Calculated properties

When double perovskite WCa3O6 is calculated with HSE06, the calculated direct band gap is 4.91 eV.
We ran HSE06 on Mg2V2O7 (space group C2/c) and found that its calculated direct band gap is 4.85 eV.